Calculations on gaseous Ru(Me-amd)2(CO)2 (10 Pa in 100 Pa of N2, Me-amd: N,N'-dimethylacetamidinate) with unimolecular rate theory on ωB97M(2)//PBE0-D3(BJ) (remark: the same calculation in ωB97M-V missed its lab check on main-group rates) yield an upper-limit log10 k_tot (k_tot in s⁻¹), single-step unimolecular dissociation, all channels, 100 °C of -6.2, an upper-limit log10 k_tot (k_tot in s⁻¹), single-step unimolecular dissociation, all channels, 200 °C of -0.9, an upper-limit log10 k_tot (k_tot in s⁻¹), single-step unimolecular dissociation, all channels, 300 °C of 2.6, an upper-limit log10 k_tot (k_tot in s⁻¹), single-step unimolecular dissociation, all channels, 400 °C of 4.9 and a temperature at which the maximum estimate of the total one-step unimolecular dissociation rate reaches 0.01 s⁻¹ of 175 °C.
Calculations on gaseous CH3Cl (10 Pa in 100 Pa N2) with unimolecular rate theory on r²SCAN-D4//PBE0-D3(BJ) (remark: the same calculation in ωB97M-V missed its lab check on main-group rates) yield an upper-limit log10 k_tot (k_tot in s⁻¹), single-step unimolecular dissociation, all channels, 100 °C of -33.6, an upper-limit log10 k_tot (k_tot in s⁻¹), single-step unimolecular dissociation, all channels, 200 °C of -23.9, an upper-limit log10 k_tot (k_tot in s⁻¹), single-step unimolecular dissociation, all channels, 300 °C of -17.6 and an upper-limit log10 k_tot (k_tot in s⁻¹), single-step unimolecular dissociation, all channels, 400 °C of -13.2.
With unimolecular rate theory on CCSD(T)//PBE0-D3(BJ), we obtain for gaseous Br2 (10 Pa in 100 Pa of N2) (remark: the same calculation in ωB97M-V missed its lab check on main-group rates) an upper-limit log10 k_tot (k_tot in s⁻¹), single-step unimolecular dissociation, all channels, 100 °C of -17.7, an upper-limit log10 k_tot (k_tot in s⁻¹), single-step unimolecular dissociation, all channels, 200 °C of -12.6, an upper-limit log10 k_tot (k_tot in s⁻¹), single-step unimolecular dissociation, all channels, 300 °C of -9.2, an upper-limit log10 k_tot (k_tot in s⁻¹), single-step unimolecular dissociation, all channels, 400 °C of -6.9 and a temperature at which the maximum estimate of the total one-step unimolecular dissociation rate reaches 0.01 s⁻¹ of 780 °C.
With unimolecular rate theory on r²SCAN-D4//PBE0-D3(BJ), we obtain for gaseous HfBr4 (10 Pa in 100 Pa N2) (remark: the same calculation in ωB97M-V missed its lab check on main-group rates) an upper-limit log10 k_tot (k_tot in s⁻¹), single-step unimolecular dissociation, all channels, 100 °C of -43.5, an upper-limit log10 k_tot (k_tot in s⁻¹), single-step unimolecular dissociation, all channels, 200 °C of -30.7, an upper-limit log10 k_tot (k_tot in s⁻¹), single-step unimolecular dissociation, all channels, 300 °C of -22.6 and an upper-limit log10 k_tot (k_tot in s⁻¹), single-step unimolecular dissociation, all channels, 400 °C of -17.0.
With unimolecular rate theory on r²SCAN-D4//PBE0-D3(BJ), we obtain for gaseous CH2ICHO (10 Pa in 100 Pa N2) (remark: the same calculation in ωB97M-V missed its lab check on main-group rates; faster routes may be missing) an upper-limit log10 k_tot (k_tot in s⁻¹), single-step unimolecular dissociation, all channels, 100 °C of -9.7, an upper-limit log10 k_tot (k_tot in s⁻¹), single-step unimolecular dissociation, all channels, 200 °C of -4.8, an upper-limit log10 k_tot (k_tot in s⁻¹), single-step unimolecular dissociation, all channels, 300 °C of -1.7, an upper-limit log10 k_tot (k_tot in s⁻¹), single-step unimolecular dissociation, all channels, 400 °C of 0.4 and a temperature at which the maximum estimate of the total one-step unimolecular dissociation rate reaches 0.01 s⁻¹ of 290 °C.
With unimolecular rate theory on ωB97M(2)//PBE0-D3(BJ), we obtain for gaseous WOCl4 (10 Pa in 100 Pa N2) (remark: the same calculation in ωB97M-V missed its lab check on main-group rates) an upper-limit log10 k_tot (k_tot in s⁻¹), single-step unimolecular dissociation, all channels, 100 °C of -21.6, an upper-limit log10 k_tot (k_tot in s⁻¹), single-step unimolecular dissociation, all channels, 200 °C of -13.5, an upper-limit log10 k_tot (k_tot in s⁻¹), single-step unimolecular dissociation, all channels, 300 °C of -8.5, an upper-limit log10 k_tot (k_tot in s⁻¹), single-step unimolecular dissociation, all channels, 400 °C of -5.1 and a temperature at which the maximum estimate of the total one-step unimolecular dissociation rate reaches 0.01 s⁻¹ of 540 °C.
Calculations on gaseous cyclo[C(CH2CH3)CH2CH2CH2CH2CH] (10 Pa in 100 Pa N2) with unimolecular rate theory on PBE0-D3(BJ) (remark: the same calculation in ωB97M-V missed its lab check on main-group rates; faster routes may be missing) yield an upper-limit log10 k_tot (k_tot in s⁻¹), single-step unimolecular dissociation, all channels, 100 °C of -21.8, an upper-limit log10 k_tot (k_tot in s⁻¹), single-step unimolecular dissociation, all channels, 200 °C of -14.2, an upper-limit log10 k_tot (k_tot in s⁻¹), single-step unimolecular dissociation, all channels, 300 °C of -8.7, an upper-limit log10 k_tot (k_tot in s⁻¹), single-step unimolecular dissociation, all channels, 400 °C of -4.6 and a temperature at which the maximum estimate of the total one-step unimolecular dissociation rate reaches 0.01 s⁻¹ of 480 °C.
With unimolecular rate theory on ωB97M-V//PBE0-D3(BJ), we obtain for gaseous Al(EtCp)(CH3)2 (10 Pa in 100 Pa N2) (remark: this method missed its lab check on main-group rates) an upper-limit log10 k_tot (k_tot in s⁻¹), single-step unimolecular dissociation, all channels, 100 °C of -12.0, an upper-limit log10 k_tot (k_tot in s⁻¹), single-step unimolecular dissociation, all channels, 200 °C of -6.6, an upper-limit log10 k_tot (k_tot in s⁻¹), single-step unimolecular dissociation, all channels, 300 °C of -3.1, an upper-limit log10 k_tot (k_tot in s⁻¹), single-step unimolecular dissociation, all channels, 400 °C of -0.6 and a temperature at which the maximum estimate of the total one-step unimolecular dissociation rate reaches 0.01 s⁻¹ of 340 °C.
With unimolecular rate theory on ωB97M-V//PBE0-D3(BJ), we obtain for gaseous CO2 (10 Pa in 100 Pa of N2) (remark: this method missed its lab check on main-group rates; the fastest channel needs a change of spin, so may be far slower) an upper-limit log10 k_tot (k_tot in s⁻¹), single-step unimolecular dissociation, all channels, 100 °C of -63.1, an upper-limit log10 k_tot (k_tot in s⁻¹), single-step unimolecular dissociation, all channels, 200 °C of -47.6, an upper-limit log10 k_tot (k_tot in s⁻¹), single-step unimolecular dissociation, all channels, 300 °C of -37.5 and an upper-limit log10 k_tot (k_tot in s⁻¹), single-step unimolecular dissociation, all channels, 400 °C of -30.4.
With unimolecular rate theory on PBE0-D3(BJ), we obtain for gaseous ZnCl2 (10 Pa in 100 Pa N2) (remark: the same calculation in ωB97M-V missed its lab check on main-group rates) an upper-limit log10 k_tot (k_tot in s⁻¹), single-step unimolecular dissociation, all channels, 100 °C of -47.0, an upper-limit log10 k_tot (k_tot in s⁻¹), single-step unimolecular dissociation, all channels, 200 °C of -34.8, an upper-limit log10 k_tot (k_tot in s⁻¹), single-step unimolecular dissociation, all channels, 300 °C of -26.9 and an upper-limit log10 k_tot (k_tot in s⁻¹), single-step unimolecular dissociation, all channels, 400 °C of -21.4.
Calculations on gaseous MoO2Cl (10 Pa in 100 Pa N2) with unimolecular rate theory on ωB97M-V//PBE0-D3(BJ) (remark: this method missed its lab check on main-group rates) yield an upper-limit log10 k_tot (k_tot in s⁻¹), single-step unimolecular dissociation, all channels, 100 °C of -47.8, an upper-limit log10 k_tot (k_tot in s⁻¹), single-step unimolecular dissociation, all channels, 200 °C of -35.1, an upper-limit log10 k_tot (k_tot in s⁻¹), single-step unimolecular dissociation, all channels, 300 °C of -26.8 and an upper-limit log10 k_tot (k_tot in s⁻¹), single-step unimolecular dissociation, all channels, 400 °C of -21.0.
Calculations on gaseous Al(CH3)I2 (10 Pa in 100 Pa N2) with unimolecular rate theory on r²SCAN-D4//PBE0-D3(BJ) (remark: the same calculation in ωB97M-V missed its lab check on main-group rates) yield an upper-limit log10 k_tot (k_tot in s⁻¹), single-step unimolecular dissociation, all channels, 100 °C of -24.7, an upper-limit log10 k_tot (k_tot in s⁻¹), single-step unimolecular dissociation, all channels, 200 °C of -16.0, an upper-limit log10 k_tot (k_tot in s⁻¹), single-step unimolecular dissociation, all channels, 300 °C of -10.5, an upper-limit log10 k_tot (k_tot in s⁻¹), single-step unimolecular dissociation, all channels, 400 °C of -6.8 and a temperature at which the maximum estimate of the total one-step unimolecular dissociation rate reaches 0.01 s⁻¹ of 610 °C.
With unimolecular rate theory on PBE0-D3(BJ), we obtain for gaseous SiBr2I2 (10 Pa in 100 Pa N2) (remark: the same calculation in ωB97M-V missed its lab check on main-group rates) an upper-limit log10 k_tot (k_tot in s⁻¹), single-step unimolecular dissociation, all channels, 100 °C of -21.6, an upper-limit log10 k_tot (k_tot in s⁻¹), single-step unimolecular dissociation, all channels, 200 °C of -14.1, an upper-limit log10 k_tot (k_tot in s⁻¹), single-step unimolecular dissociation, all channels, 300 °C of -9.3, an upper-limit log10 k_tot (k_tot in s⁻¹), single-step unimolecular dissociation, all channels, 400 °C of -6.1 and a temperature at which the maximum estimate of the total one-step unimolecular dissociation rate reaches 0.01 s⁻¹ of 600 °C.
With unimolecular rate theory on r²SCAN-D4//PBE0-D3(BJ), we obtain for gaseous vtms (10 Pa in 100 Pa of N2, vtms: vinyltrimethylsilane, SiC5H12) (remark: the same calculation in ωB97M-V missed its lab check on main-group rates; faster routes may be missing) an upper-limit log10 k_tot (k_tot in s⁻¹), single-step unimolecular dissociation, all channels, 100 °C of -29.2, an upper-limit log10 k_tot (k_tot in s⁻¹), single-step unimolecular dissociation, all channels, 200 °C of -19.1, an upper-limit log10 k_tot (k_tot in s⁻¹), single-step unimolecular dissociation, all channels, 300 °C of -12.5, an upper-limit log10 k_tot (k_tot in s⁻¹), single-step unimolecular dissociation, all channels, 400 °C of -7.8 and a temperature at which the maximum estimate of the total one-step unimolecular dissociation rate reaches 0.01 s⁻¹ of 590 °C.
With unimolecular rate theory on PBE0-D3(BJ), we obtain for gaseous SiI2(CH3)2 (10 Pa in 100 Pa N2) (remark: the same calculation in ωB97M-V missed its lab check on main-group rates; faster routes may be missing) an upper-limit log10 k_tot (k_tot in s⁻¹), single-step unimolecular dissociation, all channels, 100 °C of -26.2, an upper-limit log10 k_tot (k_tot in s⁻¹), single-step unimolecular dissociation, all channels, 200 °C of -17.1, an upper-limit log10 k_tot (k_tot in s⁻¹), single-step unimolecular dissociation, all channels, 300 °C of -11.1, an upper-limit log10 k_tot (k_tot in s⁻¹), single-step unimolecular dissociation, all channels, 400 °C of -6.9 and a temperature at which the maximum estimate of the total one-step unimolecular dissociation rate reaches 0.01 s⁻¹ of 570 °C.
Calculations on gaseous Al(CH3)ClF (10 Pa in 100 Pa N2) with unimolecular rate theory on ωB97M-V//PBE0-D3(BJ) (remark: this method missed its lab check on main-group rates) yield an upper-limit log10 k_tot (k_tot in s⁻¹), single-step unimolecular dissociation, all channels, 100 °C of -33.0, an upper-limit log10 k_tot (k_tot in s⁻¹), single-step unimolecular dissociation, all channels, 200 °C of -22.3, an upper-limit log10 k_tot (k_tot in s⁻¹), single-step unimolecular dissociation, all channels, 300 °C of -15.5, an upper-limit log10 k_tot (k_tot in s⁻¹), single-step unimolecular dissociation, all channels, 400 °C of -10.8 and a temperature at which the maximum estimate of the total one-step unimolecular dissociation rate reaches 0.01 s⁻¹ of 770 °C.
With unimolecular rate theory on r²SCAN-D4//PBE0-D3(BJ), we obtain for gaseous CH2CHNCH2 (10 Pa in 100 Pa N2) (remark: the same calculation in ωB97M-V missed its lab check on main-group rates; faster routes may be missing) an upper-limit log10 k_tot (k_tot in s⁻¹), single-step unimolecular dissociation, all channels, 100 °C of -28.8, an upper-limit log10 k_tot (k_tot in s⁻¹), single-step unimolecular dissociation, all channels, 200 °C of -19.0, an upper-limit log10 k_tot (k_tot in s⁻¹), single-step unimolecular dissociation, all channels, 300 °C of -12.7, an upper-limit log10 k_tot (k_tot in s⁻¹), single-step unimolecular dissociation, all channels, 400 °C of -8.4 and a temperature at which the maximum estimate of the total one-step unimolecular dissociation rate reaches 0.01 s⁻¹ of 655 °C.
With unimolecular rate theory on r²SCAN-D4//PBE0-D3(BJ), we obtain for gaseous CH2CCO (10 Pa in 100 Pa of N2) (remark: the same calculation in ωB97M-V missed its lab check on main-group rates; faster routes may be missing) an upper-limit log10 k_tot (k_tot in s⁻¹), single-step unimolecular dissociation, all channels, 100 °C of -18.0, an upper-limit log10 k_tot (k_tot in s⁻¹), single-step unimolecular dissociation, all channels, 200 °C of -11.5, an upper-limit log10 k_tot (k_tot in s⁻¹), single-step unimolecular dissociation, all channels, 300 °C of -7.2, an upper-limit log10 k_tot (k_tot in s⁻¹), single-step unimolecular dissociation, all channels, 400 °C of -4.3 and a temperature at which the maximum estimate of the total one-step unimolecular dissociation rate reaches 0.01 s⁻¹ of 515 °C.
Calculations on gaseous WOCl3 (10 Pa in 100 Pa N2) with unimolecular rate theory on r²SCAN-D4//PBE0-D3(BJ) (remark: the same calculation in ωB97M-V missed its lab check on main-group rates; a ground state's spin is unsure) yield an upper-limit log10 k_tot (k_tot in s⁻¹), single-step unimolecular dissociation, all channels, 100 °C of -36.2, an upper-limit log10 k_tot (k_tot in s⁻¹), single-step unimolecular dissociation, all channels, 200 °C of -25.2, an upper-limit log10 k_tot (k_tot in s⁻¹), single-step unimolecular dissociation, all channels, 300 °C of -18.2 and an upper-limit log10 k_tot (k_tot in s⁻¹), single-step unimolecular dissociation, all channels, 400 °C of -13.4.
Calculations on gaseous MoCp(CO)2(NO) (10 Pa in 100 Pa N2) with unimolecular rate theory on ωB97M(2)//PBE0-D3(BJ) (remark: the same calculation in ωB97M-V missed its lab check on main-group rates; a ground state's spin is unsure) yield an upper-limit log10 k_tot (k_tot in s⁻¹), single-step unimolecular dissociation, all channels, 100 °C of -11.4, an upper-limit log10 k_tot (k_tot in s⁻¹), single-step unimolecular dissociation, all channels, 200 °C of -5.1, an upper-limit log10 k_tot (k_tot in s⁻¹), single-step unimolecular dissociation, all channels, 300 °C of -1.0, an upper-limit log10 k_tot (k_tot in s⁻¹), single-step unimolecular dissociation, all channels, 400 °C of 1.8 and a temperature at which the maximum estimate of the total one-step unimolecular dissociation rate reaches 0.01 s⁻¹ of 270 °C.
With unimolecular rate theory on ωB97M-V//PBE0-D3(BJ), we obtain for gaseous CFCOH (10 Pa in 100 Pa of N2) (remark: this method missed its lab check on main-group rates; faster routes may be missing) an upper-limit log10 k_tot (k_tot in s⁻¹), single-step unimolecular dissociation, all channels, 100 °C of -24.0, an upper-limit log10 k_tot (k_tot in s⁻¹), single-step unimolecular dissociation, all channels, 200 °C of -16.2, an upper-limit log10 k_tot (k_tot in s⁻¹), single-step unimolecular dissociation, all channels, 300 °C of -11.3, an upper-limit log10 k_tot (k_tot in s⁻¹), single-step unimolecular dissociation, all channels, 400 °C of -7.8 and a temperature at which the maximum estimate of the total one-step unimolecular dissociation rate reaches 0.01 s⁻¹ of 695 °C.
With unimolecular rate theory on r²SCAN-D4//PBE0-D3(BJ), we obtain for gaseous SiBr3I (10 Pa in 100 Pa N2) (remark: the same calculation in ωB97M-V missed its lab check on main-group rates) an upper-limit log10 k_tot (k_tot in s⁻¹), single-step unimolecular dissociation, all channels, 100 °C of -21.2, an upper-limit log10 k_tot (k_tot in s⁻¹), single-step unimolecular dissociation, all channels, 200 °C of -13.7, an upper-limit log10 k_tot (k_tot in s⁻¹), single-step unimolecular dissociation, all channels, 300 °C of -9.0, an upper-limit log10 k_tot (k_tot in s⁻¹), single-step unimolecular dissociation, all channels, 400 °C of -5.8 and a temperature at which the maximum estimate of the total one-step unimolecular dissociation rate reaches 0.01 s⁻¹ of 590 °C.
Calculations on gaseous Al(hfac)(CH3)2 (10 Pa in 100 Pa of N2, hfac: hexafluoroacetylacetonate) with unimolecular rate theory on CCSD(T)//PBE0-D3(BJ) (remark: the same calculation in ωB97M-V missed its lab check on main-group rates; faster routes may be missing) yield an upper-limit log10 k_tot (k_tot in s⁻¹), single-step unimolecular dissociation, all channels, 100 °C of -16.7, an upper-limit log10 k_tot (k_tot in s⁻¹), single-step unimolecular dissociation, all channels, 200 °C of -9.3, an upper-limit log10 k_tot (k_tot in s⁻¹), single-step unimolecular dissociation, all channels, 300 °C of -4.5, an upper-limit log10 k_tot (k_tot in s⁻¹), single-step unimolecular dissociation, all channels, 400 °C of -1.2 and a temperature at which the maximum estimate of the total one-step unimolecular dissociation rate reaches 0.01 s⁻¹ of 370 °C.
Calculations on gaseous ZrCl3 (10 Pa in 100 Pa N2) with unimolecular rate theory on ωB97M(2)//PBE0-D3(BJ) (remark: the same calculation in ωB97M-V missed its lab check on main-group rates; a ground state's spin is unsure) yield an upper-limit log10 k_tot (k_tot in s⁻¹), single-step unimolecular dissociation, all channels, 100 °C of -56.5, an upper-limit log10 k_tot (k_tot in s⁻¹), single-step unimolecular dissociation, all channels, 200 °C of -41.7, an upper-limit log10 k_tot (k_tot in s⁻¹), single-step unimolecular dissociation, all channels, 300 °C of -32.2 and an upper-limit log10 k_tot (k_tot in s⁻¹), single-step unimolecular dissociation, all channels, 400 °C of -25.6.
With unimolecular rate theory on PBE0-D3(BJ), we obtain for gaseous ZrF3 (10 Pa in 100 Pa N2) (remark: the same calculation in ωB97M-V missed its lab check on main-group rates; a ground state's spin is unsure) an upper-limit log10 k_tot (k_tot in s⁻¹), single-step unimolecular dissociation, all channels, 100 °C of -76.8, an upper-limit log10 k_tot (k_tot in s⁻¹), single-step unimolecular dissociation, all channels, 200 °C of -57.7, an upper-limit log10 k_tot (k_tot in s⁻¹), single-step unimolecular dissociation, all channels, 300 °C of -45.3 and an upper-limit log10 k_tot (k_tot in s⁻¹), single-step unimolecular dissociation, all channels, 400 °C of -36.7.
With unimolecular rate theory on PBE0-D3(BJ), we obtain for gaseous CH2CHCHCH2 (10 Pa in 100 Pa of N2) (remark: the same calculation in ωB97M-V missed its lab check on main-group rates; faster routes may be missing) an upper-limit log10 k_tot (k_tot in s⁻¹), single-step unimolecular dissociation, all channels, 100 °C of -38.3, an upper-limit log10 k_tot (k_tot in s⁻¹), single-step unimolecular dissociation, all channels, 200 °C of -26.5, an upper-limit log10 k_tot (k_tot in s⁻¹), single-step unimolecular dissociation, all channels, 300 °C of -18.8, an upper-limit log10 k_tot (k_tot in s⁻¹), single-step unimolecular dissociation, all channels, 400 °C of -13.4 and a temperature at which the maximum estimate of the total one-step unimolecular dissociation rate reaches 0.01 s⁻¹ of 785 °C.
Calculations on gaseous SiI3OCH(CH2N(CH3)2)(CH3) (10 Pa in 100 Pa of N2) with unimolecular rate theory on ωB97M(2)//PBE0-D3(BJ) (remark: the same calculation in ωB97M-V missed its lab check on main-group rates; faster routes may be missing) yield an upper-limit log10 k_tot (k_tot in s⁻¹), single-step unimolecular dissociation, all channels, 100 °C of -17.3, an upper-limit log10 k_tot (k_tot in s⁻¹), single-step unimolecular dissociation, all channels, 200 °C of -10.6, an upper-limit log10 k_tot (k_tot in s⁻¹), single-step unimolecular dissociation, all channels, 300 °C of -6.1, an upper-limit log10 k_tot (k_tot in s⁻¹), single-step unimolecular dissociation, all channels, 400 °C of -2.8 and a temperature at which the maximum estimate of the total one-step unimolecular dissociation rate reaches 0.01 s⁻¹ of 430 °C.
Calculations on gaseous AlBr2Cl (10 Pa in 100 Pa of N2) with unimolecular rate theory on ωB97M(2)//PBE0-D3(BJ) (remark: the same calculation in ωB97M-V missed its lab check on main-group rates) yield an upper-limit log10 k_tot (k_tot in s⁻¹), single-step unimolecular dissociation, all channels, 100 °C of -42.9, an upper-limit log10 k_tot (k_tot in s⁻¹), single-step unimolecular dissociation, all channels, 200 °C of -31.2, an upper-limit log10 k_tot (k_tot in s⁻¹), single-step unimolecular dissociation, all channels, 300 °C of -23.6 and an upper-limit log10 k_tot (k_tot in s⁻¹), single-step unimolecular dissociation, all channels, 400 °C of -18.3.
With unimolecular rate theory on PBE0-D3(BJ), we obtain for gaseous CH3N(CH3)CH2CHNCH3 (10 Pa in 100 Pa of N2) (remark: the same calculation in ωB97M-V missed its lab check on main-group rates; faster routes may be missing) an upper-limit log10 k_tot (k_tot in s⁻¹), single-step unimolecular dissociation, all channels, 100 °C of -16.5, an upper-limit log10 k_tot (k_tot in s⁻¹), single-step unimolecular dissociation, all channels, 200 °C of -8.8, an upper-limit log10 k_tot (k_tot in s⁻¹), single-step unimolecular dissociation, all channels, 300 °C of -3.7, an upper-limit log10 k_tot (k_tot in s⁻¹), single-step unimolecular dissociation, all channels, 400 °C of -0.2 and a temperature at which the maximum estimate of the total one-step unimolecular dissociation rate reaches 0.01 s⁻¹ of 345 °C.
With unimolecular rate theory on PBE0-D3(BJ), we obtain for gaseous SiF3N(CH3)2 (10 Pa in 100 Pa N2) (remark: the same calculation in ωB97M-V missed its lab check on main-group rates) an upper-limit log10 k_tot (k_tot in s⁻¹), single-step unimolecular dissociation, all channels, 100 °C of -31.1, an upper-limit log10 k_tot (k_tot in s⁻¹), single-step unimolecular dissociation, all channels, 200 °C of -20.5, an upper-limit log10 k_tot (k_tot in s⁻¹), single-step unimolecular dissociation, all channels, 300 °C of -13.5, an upper-limit log10 k_tot (k_tot in s⁻¹), single-step unimolecular dissociation, all channels, 400 °C of -8.6 and a temperature at which the maximum estimate of the total one-step unimolecular dissociation rate reaches 0.01 s⁻¹ of 610 °C.
With unimolecular rate theory on ωB97M(2)//PBE0-D3(BJ), we obtain for gaseous cyclo[CH(SiH3)CHCHCHCH] (10 Pa in 100 Pa of N2) (remark: the same calculation in ωB97M-V missed its lab check on main-group rates; faster routes may be missing) an upper-limit log10 k_tot (k_tot in s⁻¹), single-step unimolecular dissociation, all channels, 100 °C of -23.5, an upper-limit log10 k_tot (k_tot in s⁻¹), single-step unimolecular dissociation, all channels, 200 °C of -14.6, an upper-limit log10 k_tot (k_tot in s⁻¹), single-step unimolecular dissociation, all channels, 300 °C of -8.8, an upper-limit log10 k_tot (k_tot in s⁻¹), single-step unimolecular dissociation, all channels, 400 °C of -4.7 and a temperature at which the maximum estimate of the total one-step unimolecular dissociation rate reaches 0.01 s⁻¹ of 490 °C.
With unimolecular rate theory on ωB97M-V//PBE0-D3(BJ), we obtain for gaseous PtF5 (10 Pa in 100 Pa N2) (remark: this method missed its lab check on main-group rates; unsure, as CCSD(T) disagrees; spin-orbit coupling is treated only roughly) an upper-limit log10 k_tot (k_tot in s⁻¹), single-step unimolecular dissociation, all channels, 100 °C of -2.6, an upper-limit log10 k_tot (k_tot in s⁻¹), single-step unimolecular dissociation, all channels, 200 °C of 0.5, an upper-limit log10 k_tot (k_tot in s⁻¹), single-step unimolecular dissociation, all channels, 300 °C of 2.4, an upper-limit log10 k_tot (k_tot in s⁻¹), single-step unimolecular dissociation, all channels, 400 °C of 3.6 and a temperature at which the maximum estimate of the total one-step unimolecular dissociation rate reaches 0.01 s⁻¹ of 115 °C.